Simulation summary

FeRuS2 (P-4m2) | r²SCAN+rVV10 | V_zz(Fe) 2.11 ×10²¹ V/m² | electric field gradient asymmetry η at the iron nucleus 0.00 | V_zz(Ru) 1.40 ×10²¹ V/m² | electric field gradient asymmetry η at the ruthenium nucleus 0.00 | size of the Ru NMR quadrupolar coupling C_Q 15.6 MHz | highest zero-field quadrupole resonance frequency of the Ru nuclei 4.68 MHz
C13H19NO (Cc) | r²SCAN+rVV10 | V_zz(O) -16.3 ×10²¹ V/m² | electric field gradient asymmetry η at the oxygen nucleus 0.98 | size of the O NMR quadrupolar coupling C_Q 10.1 MHz | highest zero-field quadrupole resonance frequency of the O nuclei 2.68 MHz | V_zz(N) -7.18 ×10²¹ V/m² | electric field gradient asymmetry η at the nitrogen nucleus 0.05
CdZnMnTe3 (Imm2) | r²SCAN+rVV10 | V_zz(Cd) -2.50 ×10²¹ V/m² | electric field gradient asymmetry η at the cadmium nucleus 0.62 | V_zz(Zn) 0.84 ×10²¹ V/m² | electric field gradient asymmetry η at the zinc nucleus 0.23 | size of the Zn NMR quadrupolar coupling C_Q 2.46 MHz | highest zero-field quadrupole resonance frequency of the Zn nuclei 0.732 MHz
Sc3MoN4 (P2/c) | DFT-r2SCAN | V_zz(Mo) 2.93 ×10²¹ V/m² | electric field gradient asymmetry η at the molybdenum nucleus 0.25 | size of the Mo NMR quadrupolar coupling C_Q 1.56 MHz | highest zero-field quadrupole resonance frequency of the Mo nuclei 0.462 MHz